tetragonal BaPbCa2SbBiS (space group I4mm)
functional: r2SCAN
remark: doubtful: the cell and its end members may not have kept one structure
excess enthalpy over a mechanical mixture of I4mm Ba2Ca2SbBiS and I4mm Pb2Ca2SbBiS: -16.86 meV/atom